Calculated properties

## ordered In$_{0.5}$Ga$_{0.5}$Se$_{0.25}$Te$_{0.75}$ in Fmm2, orthorhombic
PET-OMAD-S+D3(BJ) (machine-learned potential) results
formation energy: -0.3 eV per atom

## MoV$_{3}$O$_{8}$ in Cm, monoclinic, at 9 gigapascals
SevenNet-0 (machine-learned potential) results
volume: 12 Å³ per atom

## Au3Cd in P63/mmc
revPBE+D3(BJ) results
theoretical band gap: 0.0 eV

## BaRu$_{2}$As$_{2}$ in I4/mmm, tetragonal, at 20 gigapascals
PBEsol results
lattice constant a: 4.075 Å
lattice constant c: 10.41 Å
density: 9.400 g/cm³
mean distance to the nearest neighbour: 2.534 Å
mean distance from the Ru site to its 4 nearest neighbours: 2.366 Å

## SnAl in P63/mmc
PBEsol results
formation energy: 0.3 eV per atom

## Li$_{3}$Pb in Fm$\bar{3}$m, cubic
revPBE+D3(BJ) results
density of states within about 0.2 eV of the Fermi level: 0.288 states/eV per atom
mean Fermi velocity: 8.987 10⁵ m/s
shear modulus (Hill average): 21.84 GPa
Young's modulus (Hill average): 53.17 GPa
elastic constant C11: 43.38 GPa
elastic constant C12: 25.34 GPa

## V in Im-3m
PET-MAD-S 1.6 (machine-learned potential) results
shear modulus (Hill average): 24.80 GPa
Young's modulus (Hill average): 69.67 GPa
elastic constant C11: 181.2 GPa
elastic constant C12: 91.89 GPa
elastic constant C44: 16.37 GPa
Poisson's ratio (Hill average): 0.405
experiment: shear modulus = 46.7 GPa (A2), Young's modulus = 131 GPa (bcc, 298 K), C11 = 228 GPa (single crystal), C12 = 119.36 GPa (bcc), C44 = 43.2 GPa (cubic, single crystal, 300 K), Poisson's ratio = 0.35 (bcc, commercial purity)

## Ba$_{3}$Hf$_{2}$Te$_{7}$ in I4/mmm, tetragonal
PET-MAD-S 1.6 (machine-learned potential) results
volume: 37 Å³ per atom

## SnPtS$_{4}$, sheet, biaxially strained in plane by +1%
TPSS results
ionization energy: 6.3 eV

## hexagonal titanium diboride
rev-vdW-DF2 results
remark: without LO-TO splitting
highest zone-center phonon: 877 cm⁻¹

## TiSnAs$_{2}$Se$_{2}$ in Imm2, orthorhombic
PBE results
remark: doubtful
lattice constant c: 13.44 Å

## TaMo$_{3}$N$_{4}$ in R$\bar{3}$m, rhombohedral
LDA results
formation energy: -0.9 eV per atom

## ordered In$_{0.25}$Ga$_{0.75}$Se$_{0.75}$S$_{0.25}$ in P3m1, trigonal, biaxially strained by +2% in the (0001) plane
optB88-vdW results
remark: doubtful: the gap is so narrow that the bands may be inverted
electron effective mass: 0.09 electron masses

## NaO$_{3}$F in P2$_{1}$3, cubic
PBEsol results
elastic constant C44: 14.39 GPa
Poisson's ratio (Hill average): 0.335
longitudinal speed of sound in a polycrystal: 4.098 km/s
transverse speed of sound in a polycrystal: 2.043 km/s
elastic Debye temperature: 298.3 K

## ordered AgAl$_{0.5}$In$_{0.5}$Te$_{2}$ in I$\bar{4}$, tetragonal, biaxially strained by +0.8% in the (001) plane
AM05 results
theoretical smallest direct gap: 0.656 eV

## ordered In$_{0.75}$Al$_{0.25}$Sb in R3m, rhombohedral, biaxially strained by +1.5% in the (0001) plane
PBEsol results
volume: 34 Å³ per atom

## TaSiC$_{2}$ in P3m1, trigonal, P3m1 configuration, 12% heteroatomic pairs
LAK results
theoretical band gap: 0.0 eV

## Ti$_{2}$HfVSi$_{8}$ in C222, orthorhombic
r2SCAN results
volume: 14 Å³ per atom

## ordered KCl$_{0.75}$Br$_{0.25}$ in R$\bar{3}$m, rhombohedral, biaxially strained by +3% in the (0001) plane
r2SCAN results
theoretical band gap: 5.2 eV

## TaWSe$_{4}$ in P$\bar{6}$m2, hexagonal, uniaxially strained by -2% along [11$\bar{2}$0]
PBE+D3(BJ) results
volume: 20 Å³ per atom

## monoclinic tungstia in P2$_{1}$/c, monoclinic
PBEsol results
remark: doubtful
hole mass (harmonic mean over directions): 1.854 m_e

## Rb$_{2}$NiO$_{2}$ in I4/mmm, tetragonal
PBEsol results
magnetic moment: 0.4 μB per atom

## muriate of potash, at 3 gigapascals
PBE+D3(BJ) results
theoretical band gap: 5.5 eV
experiment: KCl (rock salt, Fm-3m) at ambient pressure: band gap = 8.7 eV (mostly low-temperature values)

## Hf$_{2}$VWMn$_{4}$ in R$\bar{3}$m, rhombohedral
r2SCAN results
remark: doubtful
magnetic moment: 0.1 μB per atom

## ordered Sc$_{0.5}$In$_{0.5}$N in P4/mmm, tetragonal, uniaxially strained by +0.5% along [110]
LDA results
remark: doubtful
hole mass (harmonic mean over directions): 0.499 m_e

## ordered Al$_{0.75}$Ga$_{0.25}$S in I422, tetragonal, at 3 gigapascals
PBEsol results
volume: 18 Å³ per atom

## KLaSi4 in Pmmm
PET-OMat-S (machine-learned potential) results
bulk modulus: 30 GPa

## W$_{2}$NbMoGe$_{2}$Si$_{6}$ in Pm, monoclinic, biaxially strained by -1% in the (001) plane
r2SCAN+rVV10 results
density of states within about 0.4 eV of the Fermi level: 0.210 states/eV per atom

## In7BAs8 in Pmm2
PET-OMAD-S (machine-learned potential) results
formation energy: -0.1 eV per atom

## SiCl$_{3}$ in C2/m, monoclinic, applied [010]–[100] shear of +4.5%
MACE-MPA-0+D3(BJ) (machine-learned potential) results
lowest optical phonon at the zone centre (negative if imaginary): 29.02 cm⁻¹

## chalcopyrite magnesium germanium diarsenide
vdW-DF results
shear modulus (Hill average): 24.74 GPa
Young's modulus (Hill average): 62.53 GPa
elastic constant C11: 69.33 GPa
elastic constant C12: 30.70 GPa
elastic constant C13: 34.18 GPa

## K2CaC2O6 in R-3m, +1.5% biaxial strain in the (0001) plane
r2SCAN results
electron effective mass: 1.18 electron masses